Simulation summary

compound & case & method & remark & result \\
\hline
interstitial oxygen near the interfaces of SiO$_2$ with the two polar faces of Al$_{0.25}$Ga$_{0.75}$N & 5.1 Å into the Al0.25Ga0.75N from interface 2, the N face, (000-1), of Al0.25Ga0.75N against SiO2, bonded to 2 Al + 2 Ga at charge +2, bonded to 3 Al at charge -2 & HISS & one site in one model; not converged with the cell's size; the same calculation in HSE06 missed its lab check & thermodynamic charge-state transition energy (0/-2) from the valence band top of Al$_{0.25}$Ga$_{0.75}$N 3.09 eV \\
Al vacancy near the interface of Si$_3$N$_4$ deposited on the polar faces of Al$_{0.25}$Ga$_{0.75}$N & d = 1.4 Å from interface 2 into Al$_{0.25}$Ga$_{0.75}$N, (000$\bar{1}$) N-face of Al$_{0.25}$Ga$_{0.75}$N abutting Si$_3$N$_4$, NN: 4 N & DFT-r2SCAN & one site in one model; a metastable level in HSE06; includes a wider rearrangement of the stack; a broken-symmetry spin state; the same calculation in HSE06 missed its lab check & thermodynamic charge-state transition energy (+1/0) from the valence band top of Al$_{0.25}$Ga$_{0.75}$N 1.35 eV; thermodynamic charge-state transition energy (0/-1) from the valence band top of Al$_{0.25}$Ga$_{0.75}$N 1.28 eV \\
Ga_Al near the Al$_2$O$_3$/Al$_{0.25}$Ga$_{0.75}$N(0001) interface & Al$_{0.25}$Ga$_{0.75}$N(0001)/a-Al$_2$O$_3$, Ga face, interface 1, 4.8 Å into a-Al$_2$O$_3$, site coordinated by 4 O & TASK & one site in one model; a metastable level in HSE06; the same calculation in HSE06 missed its lab check & thermodynamic charge-state transition energy (0/-1) from the valence band top of Al$_{0.25}$Ga$_{0.75}$N 3.66 eV; thermodynamic charge-state transition energy (-1/-2) from the valence band top of Al$_{0.25}$Ga$_{0.75}$N 3.35 eV \\